DFT results

When Sr2RuAlO6 in Fm-3m (+1.5% biaxial strain in the (001) plane) is calculated with PBEsol+DMFT (remark: not the ground state), the largest long-lived d-shell local moment in the paramagnetic state is 2.304 μB and the max. instantaneous d moment is 2.626 μB.
We ran PBEsol+DMFT on AuPd2Zr in I4/mmm and found that its largest long-lived d-shell local moment in the paramagnetic state is 0.000 μB, its max. instantaneous d moment is 0.726 μB and its quasiparticle mass enhancement 1/Z is 1.006.